Calculated properties

| Crystal | Space group | System | Theory | Remark | Result |
|---|---|---|---|---|---|
| SrBiCuSe$_3$ | P2$_1$/m | conduction-band electrons | r2SCAN + SOC | The undoped crystal's own electrons and holes change the coefficient by 10 μV/K or more up to 10¹⁹ per cm³ at 600 K and up to 10²⁰ at 900 K, and the second set's often at heavier doping and lower temperature too. Those values hang on the gap, and on giving electrons and holes the same relaxation time. r2SCAN usually makes a gap too narrow. HSE06 gives these bands a gap of 0.93 eV | Seebeck coefficient S at T = 300 K and doping concentration 1e+18 cm⁻³ -470 μV/K; Seebeck coefficient S at T = 300 K and doping concentration 1e+19 cm⁻³ -277 μV/K; Seebeck coefficient S at T = 300 K and doping concentration 1e+20 cm⁻³ -94 μV/K; Seebeck coefficient S at T = 300 K and doping concentration 1e+21 cm⁻³ -15 μV/K |
| NaMnSi$_2$O$_6$ | C2/c | - | r2SCAN+U | - | root-mean-square displacement of Na along one axis at 298 K 0.105 Å; root-mean-square displacement of Mn along one axis at 298 K 0.062 Å; root-mean-square displacement of Si along one axis at 298 K 0.061 Å; root-mean-square displacement of O along one axis at 298 K 0.080 Å |
| Ga$_2$GeSe | I$\bar{4}$2d | - | r2SCAN | - | frequency of the highest phonon mode 302 cm-1; highest Γ-point LO phonon wavenumber 302 cm-1; average phonon frequency 163 cm-1; Debye temperature from the mean lattice vibrational frequency 313 K; widest phononic band gap 0 cm-1; vibrational energy at 0 K 30.4 meV atom⁻¹ |
| Mn$_2$CrSe$_3$S | Cm | - | r2SCAN | - | average self-force constant of Mn 87 N/m; average self-force constant of Cr 153 N/m; average self-force constant of Se 105 N/m; average self-force constant of S 116 N/m |
| Ag$_3$CrO$_4$F | P$\bar{4}$3m | - | r2SCAN + SOC | The undoped crystal's own electrons and holes change the coefficient by 10 μV/K or more up to 10¹⁸ per cm³ at 900 K, and the second set's often at heavier doping and lower temperature too. Those values hang on the gap, and on giving electrons and holes the same relaxation time. r2SCAN usually makes a gap too narrow. HSE06 gives these bands a gap of 2.45 eV | undoped Seebeck coefficient at 900 K 252 μV/K |
| Bi$_3$O$_4$F | R$\bar{3}$m | conduction-band electrons | HSE06 + SOC | - | highest power factor normalised by the relaxation time at 300 K 33 ×10¹⁰ W/(m K² s); highest power factor normalised by the relaxation time at 600 K 63 ×10¹⁰ W/(m K² s); highest power factor normalised by the relaxation time at 900 K 80 ×10¹⁰ W/(m K² s) |
| CaTiVO5 | C2/c | - | r2SCAN+U | without LO-TO splitting | highest phonon wavenumber at q = 0 (without LO–TO splitting) 867 cm-1 |
| FeAu$_3$O$_6$ | C2/m | - | r2SCAN+U | - | average volume per atom 12.9 A^3/atom |
| LuOBr (lutetium oxybromide) | P4/nmm | - | r2SCAN+rVV10 | - | gravimetric heat capacity at constant volume (298 K) 0.238 J/g·K |
| DyCuPb | P6$_3$mc | - | r2SCAN + SOC | The undoped crystal's own electrons and holes change the coefficient by 10 μV/K or more up to 10²⁰ per cm³ at 300 K, up to 10²⁰ at 600 K and up to 10²¹ at 900 K, and the second set's often at heavier doping and lower temperature too. Those values, of which some even have their sign reversed, hang on the overlap, and on giving electrons and holes the same relaxation time. r2SCAN can close a real gap. In the DFT code and without spin-orbit coupling, HSE06 gives these bands no gap | undoped Seebeck coefficient at 300 K -15 μV/K; undoped Seebeck coefficient at 600 K -27 μV/K; undoped Seebeck coefficient at 900 K -34 μV/K |
| ScCu2 | I4/mmm | - | r2SCAN | - | phonon cutoff energy 36 meV |
| BiAsO$_4$ (bismuth arsenate) | I4$_1$/a | positive charge carriers (holes) | HSE06 + SOC | - | highest power factor normalised by the relaxation time at 300 K 17 ×10¹⁰ W/(m K² s); highest power factor normalised by the relaxation time at 600 K 35 ×10¹⁰ W/(m K² s); highest power factor normalised by the relaxation time at 900 K 48 ×10¹⁰ W/(m K² s) |